| Crystal | Space group | Case | Functional | Average volume per atom [Å^3/atom] |
|---|---|---|---|---|
| GaAl2AsSb2 | No. 156 | -1.5% biaxial strain in the (0001) plane | PBE | 27.2 |
| KScSiO4 | No. 173 | - | r²SCAN | 16.7 |
| Ca2CrMoO8 | I-4m2 | - | MACE-MPA-0 (machine-learned potential) | 14.9 |
| HfZr2TiSi4 | No. 6 | +2% biaxial strain in the (001) plane | vdW-DF2 | 18.3 |